Calculated properties

clean (100) surface of germanium with buckled dimers in a p(2×2) arrangement, recoil ejection of Ge from the surface, Ge recoil of 11.08 eV, one trajectory, polar 50° from the outward normal, azimuth random among open directions, the Ge being the highest atom with 3 bonds to surface Ge atoms, 1.28 nm² cell, 0 K; r2SCAN molecular dynamics; restoring force on Ge at 14.84 fs 2.06 eV/Å; restoring force on Ge at 31.52 fs 2.05 eV/Å; restoring force on Ge at 52.01 fs 1.13 eV/Å; restoring force on Ge at 73.75 fs 0.64 eV/Å; restoring force on Ge at 100.67 fs 0.47 eV/Å; restoring force on Ge at 127.54 fs 0.69 eV/Å
hydrogen-terminated Si0.5Ge0.5 (100) in the 2×1 reconstruction with singly capped dimer atoms, recoil ejection of Ge from the surface, Ge launched straight out along the surface normal, E_recoil = 11.21 eV, 3×Ge-Ge + 1×Ge-Si bonds, 2.66 Å under the highest atom, A = 1.22 nm², T = 0 K, one run; r2SCAN molecular dynamics; restoring force on Ge at 87.49 fs 1.71 eV/Å; restoring force on Ge at 102.89 fs 1.81 eV/Å; restoring force on Ge at 124.89 fs 1.43 eV/Å; restoring force on Ge at 149.09 fs 1.16 eV/Å; restoring force on Ge at 177.69 fs 0.72 eV/Å; restoring force on Ge at 217.29 fs 0.30 eV/Å